DFT results

Q: What does PBEsol on HSE06 geometries give for an O vacancy (charge 0; 2.0 Å into the amorphous SiO2 from the interface at the Si face (0001) of 4H-SiC; nearest its centre are Si at 1.5 Å, Si at 1.5 Å and O at 2.5 Å) in a stack of nitrided SiO2 on the polar faces of 4H-SiC (remark: atoms' shifts narrowly missed their lab check; one small model of the interface)?
A: The initial-state Si 2p XPS shift produced by the defect at a single atomic site 3.5 Å from its center is -0.01 eV and the initial-state ΔBE(Si 2p) due to the defect (avg. of 2 atoms, 3.7 Å from defect center) is -0.03 eV.

Task: estimate the PBEsol on HSE06 geometries result for interstitial H (charge +1; 0.2 Å into the Si from the interface; nearest its centre are H at 0.0 Å, Si at 1.6 Å and Si at 1.7 Å) in a stack of Si(001)–SiO₂ interface model 2 (remark: atoms' shifts narrowly missed their lab check; one small model of the interface; includes a wider rearrangement of the stack; atoms move off their sites).
Answer: defect-induced Si 2p XPS binding energy shift in the initial-state approximation for the one atom of the higher-valued of 2 types located 3.0 Å from the center of the defect 0.70 eV, initial-state Si 2p XPS shift produced by the defect at a single atomic site 3.1 Å from its center 0.51 eV, initial-state O 1s XPS shift produced by the defect at a single atomic site 3.4 Å from its center 0.42 eV, initial-state O 1s XPS shift produced by the defect at a single atomic site 3.5 Å from its center 0.58 eV, defect-induced ΔEB(Si 2p) (initial state, one atom 3.6 Å from the defect center, lower of 2 distinct values there) 0.28 eV and initial-state ΔBE(Si 2p) due to the defect (avg. of 2 atoms, higher ΔBE of 2 site types 3.6 Å from defect center) 0.56 eV

Q: What does PBEsol on HSE06 geometries give for a Si dangling bond (backed by three Si, a centre of the Pb family) (charge +1; 1.1 Å into the Si from the Si/SiO2 interface at the channel's upper face; nearest its centre are Si at 0.0 Å, Si at 2.3 Å and Si at 2.3 Å) in a stack of HfO₂-on-SiO₂ dielectric stack on the (110) surface of silicon (remark: atoms' shifts narrowly missed their lab check; one small model of the interface)?
A: The initial-state Si 2p XPS shift produced by the defect at a single atomic site 0.0 Å from its center is 1.11 eV, the initial-state ΔBE(Si 2p) due to the defect (avg. of 3 atoms, 2.3 Å from defect center) is 0.48 eV, the initial-state Si 2p XPS shift produced by the defect at a single atomic site 3.2 Å from its center is 0.45 eV, the initial-state O 1s XPS shift produced by the defect at a single atomic site 3.2 Å from its center is 0.33 eV, the initial-state O 1s XPS shift produced by the defect at a single atomic site 3.3 Å from its center is 0.33 eV and the initial-state ΔBE(Si 2p) due to the defect (avg. of 2 atoms, 3.6 Å from defect center) is 0.34 eV.